Computed values

Within PBEsol, In2AgRbBr8 [P-1] (remark: doubtful: the cell and its end members may not have kept one structure) is found to have an energy of mixing from RbInBr4 and AgInBr4 in the P21/c structure of 10.17 meV/atom.